Calculated properties

We ran PBEsol on H hopping between interstitial positions in zincblende gallium(III) antimonide (path: the lowest for long-range travel, charge +1) (remark: a rival form or path lies close; not checked against measurements) and found that its minimum eigenvalue of ΔP$_{ij}$ = P$_{ij}$(saddle) − ⟨P$_{ij}$(ground state)⟩, averaged over orientations, P being the elastic dipole tensor (positive for expansion) is -3.1 eV, its intermediate principal value of the saddle-point elastic dipole tensor relative to the orientation-averaged ground state (positive = expansive) is -1.8 eV and its highest principal value of the activation elastic dipole tensor (saddle point minus orientation-averaged ground state, positive for expansion) is -0.8 eV. We ran r2SCAN+rVV10 on the reaction [C4H10O2Si]H* + Ru(EtCp)2 → [C4H10O2Si]Ru(EtCp)* + EtCpH (Ru(EtCp)2 = bis(ethylcyclopentadienyl)ruthenium) at a full inhibitor layer of butyltrihydroxysilane (bound by Si(nBu)(OH)3 + H* → SiC4H11O2* + H2O; 2.8 per nm²), less one molecule per cell, on a-SiO$_2$ with an OH site density of 4.1 sites/nm² (1.45 nm² cell) (remark: an unconfirmed saddle; one patch of a glass that a learned potential made; the slab has a lower form) and found that its q$_{Bader}$ of the reacting O atom at the transition state is -1.45 e, its q$_{Bader}$ of the reacting H atom at the transition state is 0.45 e, its q$_{Bader}$ of the reacting Ru atom at the transition state is 0.76 e and its q$_{Bader}$ of the reacting C atom at the transition state is -0.20 e. We ran r2SCAN+rVV10 on an uncharged 180° domain wall in an SnS-type monolayer of SnTe (at +4% strain along the armchair axis with the other axis held, started between two rows, two walls per 10 cells) (remark: not checked against measurements; the wall may be at a saddle, and functionals differ widely) and found that its σ$_{DW}$ (negative if stripe domains are more stable) is 46.20 meV/Å, its wall width (from the steepest gradient between rows) is 8.3 Å and its peak polar displacement between the walls normalised to that of the uniformly polarised layer is 0.98. We ran ωB97M-V//ωB97X-D3(BJ) on the gas-phase dissociation WO(OMe) → W(OMe) + O (remark: not checked against measurements; a ground state's spin is unsure) and found that its 0 K bond dissociation energy is 7.47 eV. When the gas-phase abstraction WF6 + SiCl3 → WF5 + SiCl3F is calculated with PBE0-D3(BJ)//ωB97X-D3(BJ) (remark: the same calculation in ωB97M-V missed its lab check on activation energies; strong spin-orbit coupling is left out), the 298 K activation enthalpy for the doublet channel measured from the separated-reactant asymptote is 3.0 kJ mol⁻¹. We ran optB88-vdW//rev-vdW-DF2 on SiF$_4$* → SiF$_3$* + F* on Mo(321) (remark: not checked against measurements) and found that its energy change of the surface reaction, each species adsorbed on its own is -1.73 eV. When Si–O bond cleavage in Si(OH)$_3$-OSi(OH)$_3$ (a cluster model of SiO$_2$) by F⁻ in aqueous solution (2 further explicit waters, etchant at 1 mol/L, associative path) is calculated with LC-ωPBE-D3(BJ)/SMD//B3LYP-D4 (remark: this method missed its lab check), the Gibbs free energy of the reactant complex relative to the separated reactants at 25 °C is -15.9 kJ mol⁻¹, the ΔG of TS1 for Si-F bond formation at 25 °C with respect to the separate reactants is 21.6 kJ mol⁻¹, the Gibbs free energy of the intermediate (adduct) relative to the separated reactants at 25 °C is 3.0 kJ mol⁻¹, the Gibbs energy of the Si–O cleavage transition state (TS2) at 25 °C measured from the reactants at infinite separation is 48.2 kJ mol⁻¹ and the ΔG$_{PC}$ relative to isolated reactants (T = 25 °C) is 20.4 kJ mol⁻¹. When adsorbed ZnF$_2$ on W(110) is calculated with optB88-vdW//rev-vdW-DF2 (remark: the same calculation in rev-vdW-DF2 missed its lab check on binding energies; an adsorbate has partly split; some starts fell apart, so it may be short-lived), the adsorption free energy in the harmonic approximation at 200 °C and 10 Pa is -1.67 eV, the adsorption free energy in the harmonic approximation at 300 °C and 10 Pa is -1.45 eV and the adsorption free energy in the harmonic approximation at 400 °C and 10 Pa is -1.23 eV. We ran r2SCAN with a full core hole on an O atom (neighbours In at 2.07 Å (which has 6 O), In at 2.07 Å (5 O), In at 2.11 Å (6 O)) in amorphous In-Ga oxide (In:Ga = 3:1) (defect-free, quenched sample 4, 1 eV broadening, energy scale calibrated to ZnO's measured peak) (remark: such values missed their lab check; a learned potential made the glass) and found that its X-ray absorption onset E$_{onset}$ at the O K edge (0.25 Mb criterion) is 531.57 eV, its center of mass of the O K-edge XAS spectrum between 528 and 548 eV is 538.26 eV, its E$_{peak}$ (O K-edge XAS, peak 1 of 2) is 533.6 eV and its E$_{peak}$ (O K-edge XAS, 2nd of 2 peaks) is 538.5 eV. When the gas-phase reaction Si(nPr)(OMe)3 + H2O → Si(OH)(OMe)3 + C3H8 is calculated with ωB97M-V//PBE0-D3(BJ) (remark: not checked against measurements; the barrier from the reactants' complex may be much higher), the enthalpy of activation at 298 K (one step, relative to separated reactants) is 162.7 kJ mol⁻¹, the activation Gibbs energy ΔG‡ at 298 K and 1 bar for a single step, with separated reactants as the zero of energy is 218 kJ mol⁻¹, the activation Gibbs energy ΔG‡ at 500 K and 1 bar for a single step, with separated reactants as the zero of energy is 253 kJ mol⁻¹ and the activation Gibbs energy ΔG‡ at 700 K and 1 bar for a single step, with separated reactants as the zero of energy is 288 kJ mol⁻¹. When wurtzite GaN with Y on 33.3% of the cation sites ((0001) film at 0% biaxial strain, one quasi-random Ga32Y16N48 cell, lowest unconstrained path found for polarization reversal in 48 formula units) is calculated with HSE06 on r2SCAN+rVV10 geometries, the calculated VBM–CBM gap (at the transition state) is 2.8 eV. When the gas-phase ion-pair formation e⁻ + GaMe(vinyl) → Ga(vinyl)⁺ + CH3⁻ + e⁻ is calculated with CCSD(T)//ωB97X-D3(BJ) (remark: not checked against measurements), the thermochemical threshold at 0 K is 9.27 eV. When 1/3[2$\bar{1}$$\bar{1}$0](01$\bar{1}$1) slip in hexagonal tungsten monocarbide (space group P$\bar{6}$m2, No. 187) is calculated with LDA on r2SCAN geometries (remark: not checked against measurements), the γ$_{usf}$ with in-plane atomic positions held fixed and relaxation along the plane normal is 3686 mJ/m². We ran B3LYP-D4/C-PCM with no outer waters on the [Bi(C$_2$H$_3$N$_3$)(H$_2$O)$_7$]³⁺ complex in water (square antiprismatic, singlet, ligand bound by 1 ring N, protonated at ring N; ligand, in any protonation state: 1,2,4-triazole) and found that its Bi-N(ring) coordination bond length is 2.473 Å, its length of the shortest Bi–OH₂ bond is 2.508 Å and its largest Bi–O$_w$ bond distance is 2.602 Å. We ran ωB97M-V//r2SCAN+rVV10 on Si$_2$H$_6$ on clean Si$_{0.5}$Ge$_{0.5}$(100), p(2×2) reconstruction with asymmetric (buckled) dimers (coverage 0.82 per nm², intact) (remark: the same calculation in r2SCAN+rVV10 missed its lab check; one random arrangement of the alloy; at best metastable, as a reacted form is lower in r2SCAN+rVV10) and found that its ΔE$_{ads}$ (negative means binding) is -0.75 eV. We ran r2SCAN+rVV10 on Sb (single atom) / free-standing pristine 1L 1T-ZrS$_2$ (remark: this method missed its lab check; may not be converged) and found that its binding strength at the deepest site, measured from the isolated atom (positive if bound) is 0.39 eV, its energy of the transition state for crossing the sheet, with the free atom as zero is 2.51 eV, its E$_f$ at the lowest-energy site (μ_Sb = bulk Sb) is 2.40 eV and its formation energy of the pass-through transition state, referenced to bulk Sb is 5.30 eV.